DFT results

Compound	Symmetry	Method	Remark	Enthalpy of mixing ΔH<sub>mix</sub> from the P3m1 end members Ru<sub>2</sub>Co<sub>5</sub>Ge<sub>2</sub>Si<sub>2</sub> and Ru<sub>2</sub>Pt<sub>5</sub>Ge<sub>2</sub>Si<sub>2</sub> [meV atom⁻¹]
Pt<sub>4</sub>CoRu<sub>2</sub>Ge<sub>2</sub>Si<sub>2</sub>	P3m1	MS2	doubtful: it includes the strain energy of another functional's geometry	29.72